DFT results

Formula  Case  Method  Remark  Result
gaseous Rh(Me-amd)(C2H4)⁻  doublet, anion of: (N,N'-dimethylacetamidinato)(ethylene)rhodium  ωB97X-D3(BJ)  -  distance between the central Rh atom and a coordinating N atom 2.237 angstrom; distance between the central Rh atom and a coordinating C atom 2.054 angstrom; C2H4-Rh-N angle 150 degrees; N–Rh–N angle 59 degrees
transition state of the gas-phase ligand exchange Rh(Me-amd)(CO)2 + BH3 → RhH(CO)2 + BH2N(C(CH3)(NCH3))(CH3)  singlet path, step 2 of 2; Me-amd: N,N'-dimethylacetamidinate  ωB97X-D3(BJ)  -  d(Rh–N) for the bond broken by the reaction 2.14 angstrom; Mayer bond order for the rhodium–nitrogen bond that undergoes cleavage in the reaction 0.30; d(B–H) for the bond broken by the reaction 2.10 angstrom; Mayer bond order for the boron–hydrogen bond that undergoes cleavage in the reaction 0.11; Rh-H internuclear distance for the bond formed in going from reactants to products 1.63 angstrom; Mayer bond order of the new Rh–H bond made by the reaction 0.74
gaseous Rh(Me-amd)(cod)  name: (1,5-cyclooctadiene)(N,N'-dimethylacetamidinato)rhodium  ωB97X-D3(BJ)  -  distance between the central Rh atom and a coordinating N atom 2.076 angstrom; smallest rhodium–carbon internuclear separation (central atom to ligand) 2.095 angstrom; maximum centre-to-ligand Rh–C distance 2.116 angstrom; N–Rh–N angle 64 degrees; N-Rh-cod angle 148 degrees
gaseous Rh(Me-amd)  name: (N,N'-dimethylacetamidinato)rhodium  ωB97X-D3(BJ)  a ground state's spin is unsure  distance between the central Rh atom and a coordinating N atom 2.035 angstrom; N–Rh–N angle 65 degrees
gaseous RhCp(py)⁻  doublet, rearranged, anion of: (cyclopentadienyl)(pyridine)rhodium  ωB97X-D3(BJ)  -  distance between the rhodium and nitrogen atoms 3.621 angstrom
the transition state of the gas-phase protolysis Rh(Me-amd)(CO)2 + HCl → RhCl(CO)2 + HMe-amd  singlet path; HMe-amd: N,N'-dimethylacetamidine, Me-amd: N,N'-dimethylacetamidinate  ωB97X-D3(BJ)  -  breaking Rh–N bond length 2.08 angstrom; Rh–N Mayer BO (bond being broken) 0.72; breaking H–Cl bond length 1.68 angstrom; H–Cl Mayer BO (bond being broken) 0.51; length of the forming Rh–Cl bond 3.31 angstrom; Mayer's bond order for the nascent rhodium-chlorine bond 0.15
the product complex of the gas-phase protolysis Rh(Me-amd)(CO)2 + HCOOH → Rh(HCOO)(CO)2 + HMe-amd  singlet; HMe-amd: N,N'-dimethylacetamidine, Me-amd: N,N'-dimethylacetamidinate  ωB97X-D3(BJ)  -  d(Rh–N) for the bond broken by the reaction 2.09 angstrom; Mayer bond order for the rhodium–nitrogen bond that undergoes cleavage in the reaction 0.38; d(H–O) for the bond broken by the reaction 1.87 angstrom; Mayer bond order for the hydrogen–oxygen bond that undergoes cleavage in the reaction 0.09; Rh-O internuclear distance for the bond formed in going from reactants to products 2.07 angstrom; Mayer bond order of the new Rh–O bond made by the reaction 0.50
transition state of the gas-phase protolysis Rh(Me-amd)(CO)2 + HCOOH → Rh(HCOO)(CO)2 + HMe-amd  singlet path; HMe-amd: N,N'-dimethylacetamidine, Me-amd: N,N'-dimethylacetamidinate  ωB97X-D3(BJ)  -  breaking Rh–N bond length 2.12 angstrom; Rh–N Mayer BO (bond being broken) 0.57; breaking H–O bond length 1.47 angstrom; H–O Mayer BO (bond being broken) 0.31; length of the forming Rh–O bond 2.43 angstrom; Mayer's bond order for the nascent rhodium-oxygen bond 0.24